DFT results

Calculations on monoclinic Al2ZnLa2 in #12 with DFT-r2SCAN yield an elastic constant (C44) of 49.8 GPa, an elastic constant (C55) of 15.8 GPa, an elastic constant (C66) of 34.9 GPa, an elastic constant (C15) of -6.0 GPa, an elastic constant (C25) of 1.7 GPa and an elastic constant (C35) of -0.4 GPa. Calculations on TbRh2B2C in I4/mmm with DFT-r2SCAN yield a field gradient Vzz (C) of -2.80 ×10²¹ V/m² and a field gradient's asymmetry (C) of 0.00.